At the DFT (r2SCAN) level, CoPtO2 (R-3m) (remark: not checked against measurements) shows a Sharvin conductance per unit area through the (0001) plane of 0.00890 ×10¹⁵ S/m², a Sharvin conductance per unit area through the (10-10) plane of 0.413 ×10¹⁵ S/m², a Sharvin conductance per unit area through the (11-20) plane of 0.448 ×10¹⁵ S/m², a Sharvin conductance per unit area through the (10-11) plane of 0.409 ×10¹⁵ S/m² and a mean ballistic G/A, averaged over all planes of 0.339 ×10¹⁵ S/m².
According to LAK, Co2MoB4 (Immm, No. 71) (remark: not checked against measurements) has a Sharvin conductance per unit area through the (001) plane of 0.390 ×10¹⁵ S/m², a Sharvin conductance per unit area through the (100) plane of 0.505 ×10¹⁵ S/m², a Sharvin conductance per unit area through the (010) plane of 0.602 ×10¹⁵ S/m², a Sharvin conductance per unit area through the (110) plane of 0.578 ×10¹⁵ S/m², a Sharvin conductance per unit area through the (101) plane of 0.502 ×10¹⁵ S/m² and a Sharvin conductance per unit area through the (011) plane of 0.591 ×10¹⁵ S/m².
At the LAK level, AlNi2Lu2 (Immm, No. 71) (remark: not checked against measurements) shows a Sharvin conductance per unit area through the (111) plane of 0.596 ×10¹⁵ S/m² and a mean ballistic G/A, averaged over all planes of 0.551 ×10¹⁵ S/m².
At the DFT (PBEsol) level, IrTa (Pmma, No. 51) (remark: not checked against measurements; the lattice has imaginary phonons at 295 K in one or more functionals) shows a Sharvin conductance per unit area through the (001) plane of 0.751 ×10¹⁵ S/m², a Sharvin conductance per unit area through the (100) plane of 0.671 ×10¹⁵ S/m², a Sharvin conductance per unit area through the (010) plane of 0.962 ×10¹⁵ S/m², a Sharvin conductance per unit area through the (110) plane of 0.967 ×10¹⁵ S/m², a Sharvin conductance per unit area through the (101) plane of 0.756 ×10¹⁵ S/m² and a Sharvin conductance per unit area through the (011) plane of 0.978 ×10¹⁵ S/m².